Formula & Symmetry & Case & Method & Result \\
\hline
ScSiSe3 & P-31m & - & r2SCAN+D3(BJ)+SOC & enthalpy of formation -1.22 eV atom⁻¹ \\
Sc6In2N & Fm-3m & -1.5% biaxial strain in the (111) plane & r2SCAN meta-GGA & density of states N(E) averaged over approximately EF ± 0.2 eV 0.971 states/eV per atom; elastic strain energy 5.760 meV/atom; ⟨σ∥⟩ (tension positive) -2.997 GPa \\